Simulation summary

[HSE06] RbSi2BO6 (space group P212121, #19): computed E_g^dir = 7.23 eV, computed electronic band gap E_g with SOC included = 7.23 eV
[HSE06] NaH5P2O6 (space group Cc, #9): computed E_g^dir = 8.10 eV, computed electronic band gap E_g with SOC included = 8.10 eV
[GW (G0W0@r²SCAN)] Ba2SeS (space group R-3m): computed E_g^dir = 3.87 eV, quasiparticle weight at the valence band maximum = 0.78, spectral weight of the quasiparticle peak at the CBM = 0.82, computed electronic band gap E_g with SOC included = 3.56 eV, computed smallest same-k valence-to-conduction gap with SOC = 3.76 eV
[HSE06] Ba2InAsSe5 (space group Cmc21, #36): computed E_g^dir = 2.06 eV, computed electronic band gap E_g with SOC included = 1.61 eV